BaMnO₈S₂ in P321, neutral oxygen-site vacancy (3-fold site), 36-atom host supercell, chemical potentials taken from the elemental phases by BEEF-vdW (remark: doubtful: it includes the strain energy of another functional's geometry) => formation energy 2.3 eV
AuBi₂K₅ in R3̄m, neutral gold on the bismuth site, 32-atom host supercell, chemical potentials taken from the elemental phases by optPBE-vdW (remark: doubtful: it includes the strain energy of another functional's geometry) => formation energy 1.4 eV
CoHf₂V₃ in R3̄m, neutral boron interstitial, 24-atom host supercell, chemical potentials taken from the elemental phases by PET-OMat-S (machine-learned potential) => formation energy 0.4 eV
Hf₃InZr₃ in P6₃/m, neutral hafnium on the indium site, 28-atom host supercell, chemical potentials taken from the elemental phases by r²SCAN+SOC (remark: doubtful: it includes the strain energy of another functional's geometry) => formation energy 0.6 eV
Fe2CoNi in Cm, neutral Fe-on-Ni antisite, 36-atom cell, from the pure elements by PET-OMat-S (machine-learned potential) => formation energy 0.0 eV
Ca₂PdPt₈Sr in C2/m, neutral palladium on the platinum site (7-fold site), 36-atom host supercell, chemical potentials taken from the elemental phases by r²SCAN+SOC (remark: doubtful: it includes the strain energy of another functional's geometry) => formation energy 0.3 eV
Bi₂KMg₂Na in P4mm, neutral magnesium on the sodium site, 24-atom host supercell, chemical potentials taken from the elemental phases by AM05 (remark: doubtful: it includes the strain energy of another functional's geometry) => formation energy 1.2 eV
CoRu₃ in P6̄m2, neutral carbon interstitial, 36-atom cell, Co-rich growth conditions by PET-OMat-S (machine-learned potential) => formation energy 0.7 eV
Co₃Ge₈Ni in C2, neutral germanium-site vacancy (site 2 of 4), 36-atom host supercell, chemical potentials taken from the elemental phases by hybrid DFT (HSE06) (remark: doubtful: it includes the strain energy of another functional's geometry) => formation energy 1.7 eV
TiIrP in Pnma, neutral P-on-Ti antisite, 24-atom cell, from the pure elements by DFT-PBEsol => formation energy 3.7 eV
AlGa₄In₃Sb₈ in Cm, neutral aluminum on the antimony site (site 7 of 8), 48-atom host supercell, chemical potentials taken from the elemental phases by r²SCAN+rVV10 (remark: doubtful: it includes the strain energy of another functional's geometry) => formation energy 1.9 eV
GeSi₅ in C222, neutral silicon-site vacancy (site 1 of 7), 48-atom cell, Si-rich growth conditions by hybrid DFT (HSE06) (remark: doubtful: it includes the strain energy of another functional's geometry) => formation energy 4.3 eV